formula	case	method	remark	result
fully strained (unrelaxed in-plane) epitaxial Au layer on Rh(110)	-	r2SCAN+rVV10	-	lattice misfit of the film to the substrate, relative to the film's own fcc (110) (positive = film under tensile strain) -7.6 %
β-Ga2O3 (C2/m) with Mo on 8.33% of the Ga sites (3.2×10²¹ cm⁻³)	periodic array of neutral dopants, site beside 6 O, at the undoped r2SCAN lattice, no spin-orbit coupling	LAK on r2SCAN geometries	not checked against measurements	calculated mean energy of the lowest majority-spin impurity band in the gap (above the valence band edge) 2.26 eV; calculated bottom of the lowest majority-spin impurity band in the gap (above the valence band edge) 2.12 eV; calculated top of the lowest majority-spin impurity band in the gap (above the valence band edge) 2.37 eV; lowest in-gap impurity-band filling (majority spin) 100 %; share on Mo of the lowest majority-spin impurity band in the gap 82 %; share on Mo's neighbors of the lowest majority-spin impurity band in the gap 10 %